Computed values

* Se5Te4 [#1]: r2SCAN+rVV10 volume 29.9 Å³/atom